UReO<sub>6</sub> (#11); r2SCAN+rVV10; FM stabilisation energy against the most favourable competing order -16 meV per magnetic atom